Computed values

- IrGe (Pnma), +0.5% biaxial strain in the (001) plane: TPSS DOS near E_F (about ±0.2 eV) 0.529 states/eV per atom, energy difference ΔE with respect to the unstrained lattice 0.661 meV/atom, average in-plane stress (σ_xx + σ_yy)/2 (tensile > 0) 1.298 GPa